r2SCAN meta-GGA predicts that hexagonal CEr2Pb (P63/mmc) has a shear modulus of 53 GPa and a Young's modulus of 133 GPa.
r2SCAN meta-GGA predicts that tetragonal Ni12ScSn3 (P4/mmm) has a calculated band gap of 0.00 eV.
a search for hops corrected in HSE06 (with a learned potential, which alone relaxed some or all structures) gives tetragonal Ba3In2O6 (I4/mmm) (remark: here with no correction for the supercell's size) a migration barrier for interstitial Cu along the easiest path, by HSE06 of 0.241 eV.
r2SCAN meta-GGA predicts that TaMnPt2 (P4/mmm) has a shear modulus of 111 GPa and a Young's modulus of 283 GPa.
r²SCAN+rVV10 predicts that hexagonal CdCl2CsNO3 (P63/mmc) has a density-of-states mass of the electrons of 2.08 mₑ, a density-of-states mass of the holes of 23.40 mₑ, an electrons' least distance to the next band, among the states near their edge of 0.00 eV, an electron mass in the lightest direction of 1.66 mₑ, an electron mass in the heaviest direction of 4.68 mₑ and a distance from the electrons' edge to the other spin's of 0.00 eV.
r²SCAN+U+rVV10 predicts that alpha-Cu3O8V2 has an elongation of the equilibrium shape of 1.04, a flatness of the equilibrium shape of 1.14, a share of the equilibrium shape on its main form of face of 20 %, a mean surface energy of the equilibrium shape of 0.80 J/m², a formation energy of a 5 nm particle of -1.541 eV per atom and a sphericity of the equilibrium shape of 0.91.
r2SCAN meta-GGA gives monoclinic BaO9Sn3Sr2 (C2) a density of 6.63 g/cm³, an energy above competing phases of 12 meV/atom and a cohesive energy of 5.17 eV/atom.
r²SCAN+U+rVV10 predicts that the (100) face of cubic CaO4Sc2 (Fd-3m) (remark: may be polar) has a surface energy of 1.92 J/m².
HSE06 hybrid DFT gives monoclinic ordered SnTe0.25S0.75 (Pm) a calculated least direct gap of 1.11 eV and a calculated band gap with spin-orbit coupling of 0.70 eV.
DFT (PBEsol) gives orthorhombic Ge7Sc3 (Cmmm) a volume of 17.6 Å³ per atom.
r2SCAN meta-GGA predicts that triclinic CrLi4O5 (P-1) has a bulk modulus of 74 GPa.
r²SCAN+rVV10 predicts that Sc2Pd (Fd-3m) has a shear modulus of 34 GPa and a Young's modulus of 92 GPa.
r²SCAN+rVV10 gives a neutral thallium monovacancy in monoclinic NdS3Tl3 (P21/m) (Tl-rich) a formation energy of 1.64 eV.
r²SCAN+rVV10 predicts that tetragonal Fe5GdSi3 (P4/mmm) has a shear modulus of 66 GPa and a Young's modulus of 171 GPa.
r²SCAN+rVV10 gives triclinic MgNa6O24P4Si2Ti3 (P1) a volume of 11.9 Å³ per atom.
r2SCAN meta-GGA gives monoclinic Be15CuO16 (Cm) a volume of 7.1 Å³ per atom.
r²SCAN+rVV10 predicts that hexagonal HSe2V (P63/mmc) has a barrier to sliding of 2.68 meV/Å² and a barrier to sliding, at the harder gap if there are two of 2.68 meV/Å².
r²SCAN+rVV10 predicts that the (001) face of monoclinic In7LuSe20 (Cm) has a surface energy of 0.24 J/m².
r²SCAN+rVV10 gives monoclinic CuNaTe2 (P21/c) a bulk modulus of 33 GPa.
r2SCAN meta-GGA predicts that orthorhombic Hf3N2O3 (Cmcm) has a formation energy of -2.99 eV per atom.
RPBE predicts that the (0001) surface of Gd2Ni7 (R-3m) has an adsorption energy of O by RPBE of -1.04 eV.
r²SCAN+rVV10 predicts that the (01-15) face of rhombohedral Br3V (R-3) has a surface energy of 0.24 J/m².
r2SCAN meta-GGA gives the (100) surface of LiSrSb (Pnma) a surface energy of 0.72 J/m².
r²SCANh predicts that monoclinic Ag8B8O31TeZn16 (Cm) has a volume of 10.7 Å³ per atom.
r2SCAN meta-GGA predicts that tetragonal AgS2Tm (I41md) (remark: 4f levels left out) has a calculated band gap of 1.32 eV.
HSE06 hybrid DFT predicts that rhombohedral AsInO3 (R3m) has a calculated least direct gap of 4.95 eV, a density of 5.06 g/cm³ and an energy above competing phases of 33 meV/atom.
B3LYP gives tetragonal Ag16Al8B7S32Tl (I-4) a formation energy of -0.65 eV per atom.
DFT (PBEsol) gives the (11-22) face of hexagonal Ge3Sc5 (P63/mcm) a work function of 3.57 eV.
r2SCAN meta-GGA gives orthorhombic CFe2SiSm (Cmcm) a formation energy of -0.40 eV per atom.
r2SCAN meta-GGA gives Sr3Ga3N5 (C2/c) a density of 5.23 g/cm³, an energy above competing phases of 23 meV/atom and a cohesive energy of 4.19 eV/atom. When Sr3Ga3N5 (triclinic, P-1) is measured, the density is 5.322 g/cm³ (calculated from X-ray cell).
r2SCAN meta-GGA predicts that orthorhombic O3Rh2 (Pbcn) has a shear modulus of 124 GPa and a Young's modulus of 320 GPa.
r²SCAN+rVV10 gives monoclinic AlCd24Hg8Te32 (Cm) (no spin) a volume of 34.5 Å³ per atom.